Computed values

crystal	case	method	remark	change in electron Schottky barrier height on polarization reversal (P away from minus toward the electrode) [eV]
(001)-oriented polar orthorhombic Hf0.5Zr0.5O2 (space group Pca2_1) between short-circuited (110)-oriented molybdenum electrodes	8 cation planes thick, ordered alloy, bcc Mo strained to fit the film, abrupt single-domain model, polarization counted from cubic fluorite, with Mg in place of all the outermost cations and 1 O removed for each outermost cation at its top interface, at the bottom electrode	RPBE on r2SCAN+rVV10 geometries	the same calculation in r2SCAN+rVV10 missed its lab check; includes any change in the interface's bonding	0.30
a shorted capacitor of polar (Pca21) Hf0.5Zr0.5O2 (111) between Ir(111) electrodes	6 cation planes thick, ordered alloy, fcc Ir strained to fit the film, abrupt single-domain model, polarization counted from cubic fluorite, with 1/2 H added for each outermost cation at its top interface, at the top electrode	LDA on r2SCAN+rVV10 geometries	the same calculation in r2SCAN+rVV10 missed its lab check; includes any change in the interface's bonding	0.15